DFT results

1. aqueous [MoOF(OH)3(H2O)]⁻, distorted octahedral, doublet: B3LYP-D4/C-PCM with no outer waters r(Mo–F) 1.983 Å, d(Mo–O_oxo) 1.698 Å, shortest Mo–O(hydroxide) distance 1.971 Å, longest Mo–O(hydroxo) distance 1.985 Å, bond length R(Mo–OH₂) 2.629 Å
2. pristine (111) facet of Rh, ordered monolayer of the alcohol C18H38O (R-OH → RO* + ½ H2, R = octadecyl), Γ = 4.02 molecules nm⁻², 1/cell: BEEF-vdW on rev-vdW-DF2 geometries (remark: not checked against measurements) grafting energy per molecule from the vapour onto the ungrafted surface (favourable when negative) -1.25 eV, work function of the bare surface 5.35 eV
3. the fifth transition state in the aqueous cleavage of the Si-O bond of SiF3-OSiH3 (a cluster model of SiO2) by OH⁻, 4 further explicit waters, etchant at 1 mol/L, associative path; at this point: Si-O breaks: B3LYP-D4/C-PCM d(Si–O) for the bond to the leaving group 2.334 Å, imaginary frequency magnitude 81 cm-1
4. clean (110) surface of InAs, surface In atom (bonded to 3 As, and to N of the adsorbate; 0.2 Å below the adsorbate-free surface's top heavy atom) beside the adsorbed product of the step SiMe3(NMe2) → SiMe3* + NMe2*, adsorbate coverage of 0.64 per nm²: HSE06 ΔSCF on r2SCAN+rVV10 geometries (remark: its lab check passed, but had no case like this; the product may have lower forms) In 3d5/2 binding energy shift relative to the substrate peak -0.36 eV
5. SiO2(101) (α-cristobalite, 4.9 single silanols/nm²), reaction Ge-O-H* + SiH3(NiPr2) → Ge-O-SiH3* + HNiPr2 (next cycle's ligand exchange; following O-H* + GeCl4 → O-GeCl3* + HCl and then O-GeCl3* + H2O → O-GeCl2(OH)* + HCl and then O-GeCl2(OH)* + H2O → O-GeCl(OH)2* + HCl and then O-GeCl(OH)2* + H2O → O-Ge(OH)3* + HCl; the grafted Ge is bonded to one O of the surface), 1.63 nm² supercell: r2SCAN+rVV10 (remark: the saddle covers only a later part of the step) TS bond length of the new H-N bond 1.03 Å, TS bond length of the new Si-O bond 2.30 Å, TS bond length of the new H-O bond 1.02 Å, interatomic O-H distance at the TS for the shorter of two bonds that break 1.59 Å, interatomic O-H distance at the TS for the longer of two bonds that break 1.87 Å, TS bond length of the scissile Si-N bond 1.89 Å
6. wz-GaN:Mg,Si with 8.33% Mg and 8.33% Si as percentages of all cation sites, film orientation (0001), +2% biaxial strain, Ga40Mg4Si4N48 simulation cell, one quasi-random structure: r2SCAN+rVV10 (remark: not checked against measurements) piezoelectrically stiffened longitudinal sound velocity along the c axis 8.00 km/s
7. orthorhombic Hf0.5Zr0.5O2(100) on amorphous SiO2, O atom (bonded to 1 Si at 1.58 Å and 1 Hf at 2.06 Å with an angle of 99°; 6.6 Å from the defect's centre; 0.6 Å into the amorphous SiO2 from the interface) at an O vacancy with added H (charge +1; 0.4 Å into the orthorhombic Hf0.5Zr0.5O2 from the interface) in a stack: PBEsol ΔSCF on HSE06 geometries (remark: atoms' shifts narrowly missed their lab check; one small model of the interface; the alloy is an ordered stand-in; includes a wider rearrangement of the stack) XPS binding-energy shift of O 1s from the same atom's defect-free value 0.09 eV, initial-state contribution to the O 1s core-level shift relative to the same atom without the defect 0.12 eV, core-hole screening contribution to the O 1s shift with respect to the same atom in the absence of the defect -0.03 eV
8. near-interface V_Ga at SiO2/GaN(1-100), in GaN, 4.3 Å from interface 2, bonded to 4 N atoms: r²SCAN (remark: one site in one model; the defect moves or rebonds away from this site; the same calculation in HSE06 missed its lab check) effective U for charge state 0 0.89 eV
9. Si(100)-(2×1), with one NH2 and one H on each dimer, and every NH2 on the same side of the row, F atom (bonded to Si of the surface; one of 3 alike) of reacted NF3 (split into N (on Si) and 3 × F (on Si)), coverage 0.85 per nm²: PBEsol ΔSCF on r2SCAN+rVV10 geometries (remark: other products may be lower) F 1s BE (vs. E_vac of the adsorbate-free surface, one-point calibration to experiment) 690.24 eV
10. interstitial Si inside the layer of free-standing monolayer WSi2N4: HSE (remark: the same atoms are lower as another defect; such values missed their lab check) trap level Et − Ev (0/+1) 0.64 eV, trap depth Ec − Et (0/+1) 2.00 eV, defect level ε(+1/0) with respect to the vacuum level -4.84 eV, trap level Et − Ev (−1/0) 2.46 eV, trap depth Ec − Et (−1/0) 0.18 eV, defect level ε(0/-1) with respect to the vacuum level -3.02 eV
11. free-standing Hf0.5Zr0.5O2 slab (parent phase: monoclinic P21/c, orientation: (111), cation layers: 6), Hf and Zr in alternating planes, unpassivated surfaces, 2 La replacing Hf and 1 O vacancy per 49-Å² cell, dopants centrally placed: one-shot HSE06 on r2SCAN+rVV10 orbitals and geometries (remark: not checked against measurements; the k-mesh can miss a band edge) ionization energy of the surface with the higher vacuum level 7.90 eV, E_vac − E_VBM at the surface with the lower E_vac 7.37 eV, χ (face with higher E_vac) 2.98 eV, electron affinity (EA) on the lower-vacuum-level side 2.44 eV, calculated E_gap (counting any surface states) 4.93 eV
12. RuTi (Pm-3m, #221), N at a vacancy trap on the Ru sublattice: PBEsol on rescaled r2SCAN geometries (remark: not checked against measurements) log10 of the vacancy concentration per host atom required to trap 50% of the N at 100 °C -23.4, log10 of the vacancy concentration per host atom required to trap 50% of the N at 400 °C -13.1, log10 of the vacancy concentration per host atom required to trap 50% of the N at 800 °C -8.4
13. (CH3)3SiCl* on an otherwise adsorbate-free Ag(111) facet, molecular adsorption, coverage 0.87 nm⁻²: vdW-DF2 (remark: the same calculation in r2SCAN+rVV10 missed its lab check) adsorption energy E_ads (negative = exothermic) -0.37 eV
14. (Mg, Ta)-codoped t-Hf0.5Zr0.5O2 (P42/nmc) with dopants on 3.12% and 6.25% of cation sites, respectively, fully relaxed Zr15Hf14Ta2MgO64 supercell, one special quasi-random structure: r2SCAN+rVV10 (remark: the tetragonal cell is distorted, and is tetragonal only on average; the atoms moved further after the cell was relaxed, which leaves some stress) crystal volume per cation-sublattice site 33.21 Å^3
15. baddeleyite-type HfO2, In_Hf–Lu_Hf complex, spin state with total moment 0 μB for defect charge 0 and 1 μB for defect charge -1: HISS (remark: one charge is never the lowest (negative U); such values missed their lab check) reorganisation energy λ for q = -1, starting at the q = 0 equilibrium geometry 4.57 eV
16. amorphous In-Ga-Zn-O (In:Ga:Zn = 4:2:3), O atom (bonded to 1 In, 1 Ga and 1 Zn; 3.16 Å from the defect) at an O vacancy (charge 0; the missing O was bonded to 2 In and 2 Zn; nearest metals Zn at 1.8 Å, In at 1.9 Å, Zn at 2.1 Å, In at 2.4 Å and Ga at 3.4 Å): r²SCAN (remark: such values missed their lab check; a learned potential made the glass; the sign means little, as η is near 1) NQCC C_Q for ¹⁷O 4.83 MHz, asymmetry parameter η of the electric field gradient tensor 0.92
17. GaN, point defect Os_Ga, global-minimum configuration found for each charge state: DD-r2SCAN (remark: not checked against measurements) trap level Et − Ev (0/+1) 3.07 eV, ∂(ε(+1/0) − E_VBM)/∂P 2 meV/GPa, pressure coefficient of the energy separation from the (+1/0) level up to the CBM 36 meV/GPa
18. alpha-As2Se3, point defect I_Se, 4e Wyckoff site, 2 As neighbours, mean distance 2.43 Å: HSE (remark: a charge may not be stable; a further charge may be stable; this method missed its lab check) highest stable charge state 1 e, minimum stable charge state -1 e
19. C2H6 adsorbed on hydroxylated rutile SnO2(110), with 4.7 terminal OH and 4.7 bridging OH per nm², coverage 0.78 per nm², intact: HSE06-D3//r2SCAN+rVV10 (remark: not checked against measurements; depends on the slab's thickness) adsorption energy E_ads (negative = exothermic) -0.27 eV
20. layered hexagonal phase of Al0.75Sc0.25N with zirconium on 6.25% of the cation sites and a compensating cation-vacancy concentration of 2.08% of those sites, constrained to stay flat, epitaxially strained to the (0001) plane of the wurtzite phase at -3% biaxial strain, single Al32Sc12Zr3N48 SQS: r2SCAN+rVV10 average effective coordination number of N 3.1, mean N bond length 1.843 Å
21. Al8SbAs7 (F-43m), Pd on Al's site, an ordered alloy, on the 16e site with 3 As + 1 Sb neighbours at a mean 2.49 Å, with the pure elements as reservoirs: HSE (remark: a hybrid suits this metal reservoir poorly; not checked against measurements) formation energy in the +1 charge state with the Fermi level at the valence band maximum 1.76 eV, formation energy in the -2 charge state with the Fermi level at the valence band maximum 4.42 eV
22. clean (110) surface of In0.5Ga0.5As, N atom (in F2N; bonded to 2 F, and to As of the surface) of reacted NF3 (split into F2N (on As) and F (on Ga and In)), adsorbate coverage of 0.69 per nm²: r2SCAN on r2SCAN+rVV10 geometries (remark: the alloy is an ordered stand-in; other products may be lower) Bader effective charge of nitrogen in the ground state 0.18 e
23. w-ZnS:Cd with Cd at 8.33% of cation sites, 0 GPa, Zn44Cd4S48 quasirandom supercell, single configuration, one polar domain: r2SCAN+rVV10 (remark: not checked against measurements) piezoelectric charge constant d33 2.8 pm/V, piezoelectric charge constant d31 -1.7 pm/V, piezoelectric charge constant d15 -5.2 pm/V, d33,f with in-plane substrate clamping, along c 1.65 pm/V
24. the reaction Mo(CH2CHCH2)Cp(CO)2* → Mo(CH2CHCH2)(CO)2* + (Cp)* on Mo(321) precovered with 10.8 O per nm², 1.67 nm² cell: RPBE//rev-vdW-DF2 (remark: an adsorbed state may be short-lived; it may split as it lands; the barrier may be far too high, as the path may not begin at the reactant's lowest pose; the layer rearranges into a higher form than its reference, and a lower one may exist; the path may rise further; only an estimate, as no saddle converged; the reactant is unbound in this method, so this means little) intrinsic activation energy of the surface step, from the adsorbed reactant 3.20 eV